Task: estimate the MACE-MPA-0 (machine-learned potential) result for ZrNb₃C₃ (zirconium niobium carbide) (R3m) (remark: doubtful: the cell is unstable against strain in DFT).
Answer: Voigt–Reuss–Hill shear modulus 51.40 GPa, VRH-averaged elastic modulus E 143.6 GPa, elastic tensor component C11 407.5 GPa, elastic tensor component C12 153.1 GPa, elastic tensor component C13 150.2 GPa and elastic tensor component C33 359.8 GPa

Q: What does PET-OMat-S (machine-learned potential) give for Hg₂Cd₃STe₄ (R3m)?
A: The Voigt–Reuss–Hill shear modulus is 13.87 GPa, the VRH-averaged elastic modulus E is 36.89 GPa, the elastic tensor component C11 is 58.59 GPa, the elastic tensor component C12 is 26.33 GPa, the elastic tensor component C13 is 23.34 GPa and the elastic tensor component C33 is 62.53 GPa.

Task: estimate the PET-MAD-S 1.6 (machine-learned potential) result for Cu2HgGeS3Te (Cm).
Answer: Voigt–Reuss–Hill shear modulus 23.91 GPa, VRH-averaged elastic modulus E 63.65 GPa, Poisson's ratio (Voigt–Reuss–Hill average) 0.331, aggregate compressional wave velocity VP 4.002 km s⁻¹, transverse elastic wave velocity in the polycrystal 2.012 km s⁻¹ and Debye temperature from elastic constants 240.0 K

Task: estimate the MACE-MPA-0 (machine-learned potential) result for TiCoSn (P63/mmc).
Answer: Voigt–Reuss–Hill shear modulus 33.57 GPa, VRH-averaged elastic modulus E 93.70 GPa, elastic tensor component C11 224.5 GPa, elastic tensor component C12 190.1 GPa, elastic tensor component C13 86.99 GPa and elastic tensor component C33 202.3 GPa

Task: estimate the EAM (force field) result for the Ta-Ti-W-Mo compound TaTiW₂Mo₂ (I4/mmm).
Answer: Voigt–Reuss–Hill shear modulus 103.8 GPa, VRH-averaged elastic modulus E 271.2 GPa, frequency of the highest optical mode at Γ in the computed cell 284.8 cm⁻¹, ΔE_mix vs. P4/mmm TaW₃Mo₂ and P4/mmm TaTi₃Mo₂ 68.14 meV/atom, Poisson's ratio (Voigt–Reuss–Hill average) 0.306 and aggregate compressional wave velocity VP 5.284 km s⁻¹

Task: estimate the MEAM (force field) result for the Mn-Fe-Co compound MnFe₂Co₃ (Cmmm).
Answer: Voigt–Reuss–Hill shear modulus 58.03 GPa, VRH-averaged elastic modulus E 158.4 GPa, Poisson's ratio (Voigt–Reuss–Hill average) 0.365, aggregate compressional wave velocity VP 5.725 km s⁻¹, transverse elastic wave velocity in the polycrystal 2.641 km s⁻¹ and Debye temperature from elastic constants 393.3 K

Task: estimate the PET-OMat-S (machine-learned potential) result for Sr₄Mg₂Bi₃P (strontium magnesium bismuth phosphide) (Cm).
Answer: Voigt–Reuss–Hill shear modulus 18.99 GPa, VRH-averaged elastic modulus E 47.33 GPa, frequency of the highest optical mode at Γ in the computed cell 241.6 cm⁻¹, ΔE_mix vs. Cmc21 Sr₂MgBi₂ and Cmc21 Sr₂MgP₂ 19.34 meV/atom, Poisson's ratio (Voigt–Reuss–Hill average) 0.246 and aggregate compressional wave velocity VP 3.321 km s⁻¹

Task: estimate the PET-OMAD-S (machine-learned potential) result for ScGa₃Al₂P₆ (scandium gallium aluminum phosphide) (C222).
Answer: Voigt–Reuss–Hill shear modulus 28.71 GPa, VRH-averaged elastic modulus E 76.70 GPa, frequency of the highest optical mode at Γ in the computed cell 414.8 cm⁻¹, ΔE_mix vs. C222 Ga₂AlP₃ and C222 Sc₂AlP₃ 29.69 meV/atom, Poisson's ratio (Voigt–Reuss–Hill average) 0.336 and aggregate compressional wave velocity VP 5.995 km s⁻¹